Computed values

With DFT-r2SCAN, we obtain for LaYPt2 [Amm2] (+1.6% biaxial strain in the (001) plane) an electronic DOS in a window of about ±0.2 eV centered on the Fermi energy of 0.640 states/eV per atom, a mean Fermi speed of 4.914 10⁵ m/s, a strain-induced change in total energy of 4.715 meV atom⁻¹ and an average of the two in-plane principal stresses (tension taken as positive) of 1.934 GPa. With DFT-HSE06, we obtain for alpha-TiCr2 (+2.25% shear strain between [001] and [110]) an electronic DOS in a window of about ±0.2 eV centered on the Fermi energy of 0.333 states/eV per atom, a strain-induced change in total energy of 1.951 meV atom⁻¹ and a shear stress τ of 2.190 GPa. Calculations on Se4 Sn1 Zr1 [C2/m] with optB86b-vdW yield an electronic DOS in a window of about ±0.2 eV centered on the Fermi energy of 0.264 states/eV per atom. Calculations on L12 MnNi3 [Pm-3m] (-1% uniaxial strain along [110]) with optB88-vdW yield an electronic DOS in a window of about ±0.2 eV centered on the Fermi energy of 1.096 states/eV per atom, a mean Fermi speed of 2.439 10⁵ m/s, a spin polarization near E_F of 5.49 %, a largest atomic spin magnetic moment of 3.157 Bohr magnetons, a strain-induced change in total energy of 0.862 meV atom⁻¹ and a σ (uniaxial, tension positive) of -2.511 GPa. When unstrained MnNi3 (Pm-3m) is measured, the ordered moment is 3.2 μB (for Mn, ordered alloy).